Calculated properties

When La3YO (space group Pm-3m) (at p = 0.5 GPa) is calculated with r2SCAN, the electronic density of states near the Fermi level (within about 0.2 eV) is 0.788 states/eV per atom.

When CrSnO2 (space group P63/mmc) (+1.5% (11-20) biaxial strain) is calculated with TASK, the electronic density of states near the Fermi level (within about 0.2 eV) is 0.095 states/eV per atom, the near-E_F spin polarization is 7.02 % and the largest atomic spin magnetic moment is 3.154 μ_B.

When PtCuAg2 (space group P4mm) is calculated with HSE06, the electronic density of states near the Fermi level (within about 0.2 eV) is 0.257 states/eV per atom and the ⟨v_F⟩ is 11.04 10⁵ m/s.

We ran PBEsol on Mg2Pd (space group P-3m1) and found that its electronic density of states near the Fermi level (within about 0.2 eV) is 0.359 states/eV per atom, its Hill shear modulus is 30.19 GPa, its VRH-averaged elastic modulus E is 79.33 GPa, its single-crystal elastic constant C11 is 127.5 GPa, its single-crystal elastic constant C12 is 62.09 GPa and its single-crystal elastic constant C13 is 32.11 GPa.

When LuCoPO (space group P4/nmm) (+1.5% (001) biaxial strain) is calculated with LDA (VWN), the electronic density of states near the Fermi level (within about 0.2 eV) is 0.443 states/eV per atom, the near-E_F spin polarization is -10.78 % and the largest atomic spin magnetic moment is 0.317 μ_B.

When RhNi3 (space group I4/mmm) (in the CoNi3 lattice) is calculated with AM05, the electronic density of states near the Fermi level (within about 0.2 eV) is 1.523 states/eV per atom, the ⟨v_F⟩ is 2.333 10⁵ m/s, the near-E_F spin polarization is -9.95 % and the largest atomic spin magnetic moment is 0.571 μ_B.

When rock-salt CdSe (-1.2% (110) biaxial strain) is calculated with vdW-DF-cx, the electronic density of states near the Fermi level (within about 0.2 eV) is 0.287 states/eV per atom, the ⟨v_F⟩ is 3.878 10⁵ m/s, the strain energy is 2.310 meV/atom and the average of the two in-plane principal stresses (tension taken as positive) is -1.401 GPa.

We ran OFR2 on Ta2WSiC4 (space group P3m1) (ε_biax = +1.6% in the (0001) plane, all other strains zero) and found that its electronic density of states near the Fermi level (within about 0.2 eV) is 0.509 states/eV per atom, its strain energy is 8.590 meV/atom and its average of the two in-plane principal stresses (tension taken as positive) is 6.888 GPa.

We ran LAK on Ti2Se3 (space group R-3c) (+0.5% (0001) biaxial strain) and found that its electronic density of states near the Fermi level (within about 0.2 eV) is 0.486 states/eV per atom.

We ran TM on HfGa2Al3 (space group P-4m2) and found that its electronic density of states near the Fermi level (within about 0.2 eV) is 0.375 states/eV per atom.

When CdIrF6 (space group R-3) is calculated with LDA, the electronic density of states near the Fermi level (within about 0.2 eV) is 0.873 states/eV per atom, the near-E_F spin polarization is -92.15 % and the largest atomic spin magnetic moment is 0.664 μ_B.

We ran LDA on L12 TaRh3 (-2.4% uniaxial deformation along [001]) and found that its electronic density of states near the Fermi level (within about 0.2 eV) is 0.513 states/eV per atom, its ⟨v_F⟩ is 5.501 10⁵ m/s, its strain energy is 9.359 meV/atom and its longitudinal stress in uniaxial tension (+) or compression (−) is -8.704 GPa.

We ran r2SCAN on Zr3AuAl3Si2 (space group P-62m) and found that its electronic density of states near the Fermi level (within about 0.2 eV) is 0.540 states/eV per atom.

When TaNbAsP (space group Imm2) is calculated with r²SCAN-L, the electronic density of states near the Fermi level (within about 0.2 eV) is 0.142 states/eV per atom.

We ran PBEsol on WRuCoNi (space group Pmmm) and found that its electronic density of states near the Fermi level (within about 0.2 eV) is 0.676 states/eV per atom, its ⟨v_F⟩ is 2.880 10⁵ m/s, its near-E_F spin polarization is -26.94 %, its Hill shear modulus is 153.4 GPa, its VRH-averaged elastic modulus E is 393.3 GPa and its largest atomic spin magnetic moment is 0.560 μ_B.

We ran PBEsol on ZrTaNb2N4 (space group P3m1) and found that its electronic density of states near the Fermi level (within about 0.2 eV) is 0.206 states/eV per atom, its Hill shear modulus is 200.7 GPa, its VRH-averaged elastic modulus E is 499.3 GPa, its single-crystal elastic constant C11 is 604.4 GPa, its single-crystal elastic constant C12 is 199.3 GPa and its single-crystal elastic constant C13 is 166.3 GPa.